DFT-HSE06 gives Pb3Sn3S2Se4 (P-3m1) an E_f of -0.5 eV/atom.

SOGGA gives InGa3P3Sb (P3m1) (remark: without LO-TO splitting) an ω_max(Γ) of 366 cm-1.

LDA (VWN) predicts that PoAsBr (P3m1) (remark: doubtful: the gap is so narrow that the bands may be inverted) has a m_e* of 0.27 m_0.

evGW0@r2SCAN predicts that cubic perovskite PbSnO3 has a strong-absorption onset (α = 10 μm⁻¹) of 4.770 eV, a reflectance at 589 nm of 15.20 %, a refractive index at a wavelength of 589 nm of 2.278, an extinction coefficient at 589 nm of 0.000, a refractive index at a wavelength of 193 nm of 2.098 and an extinction coefficient at 193 nm of 1.609.

DFT-HSE06 gives Mg2Hg2ZnTe5 (R3m) a calculated E_g^dir of 0.914 eV.

In the lab, MnPd (CuAuI type, P4/mmm) shows an ordered moment of 4.4 μB (for Mn, 298 K, neutron diffraction). DFT-HSE06 predicts that MnPd (P4/mmm) (remark: not the ground state) has a N(E) within ~0.2 eV of E_F of 0.261 states/eV per atom, a near-E_F spin polarization of -24.21 % and a largest single-site spin moment (m_max) of 4.378 Bohr magnetons.

DFT-PBEsol gives BaSbO3 (Pm-3m) (at 2 GPa) a bulk modulus of 146 GPa.

DFT-r2SCAN predicts that rhombohedral Lu6MoO12 (-2% uniaxial strain along [0001]) has a calculated band gap of 2.2 eV.